Calculated properties

1. ordered In0.25Al0.75P in P-43m, #215, H dopant on a P site (HP), atomically ordered alloy: DD-RSH-CAM trap level Et − Ev (+2/0) 1.06 eV, trap depth Ec − Et (+2/0) 1.49 eV
2. amorphous Ga-Zn-O with Ga:Zn = 1:1, O atom (bonded to 3 Zn; 3.15 Å from the defect) at an O vacancy (charge 0; the missing O was bonded to 1 Ga and 2 Zn; nearest metals Ga at 1.5 Å, Zn at 1.6 Å, Zn at 1.8 Å, Zn at 2.9 Å and Zn at 3.8 Å): LAK on r2SCAN geometries (remark: such values missed their lab check; a learned potential made the glass) C_Q(¹⁷O) 5.01 MHz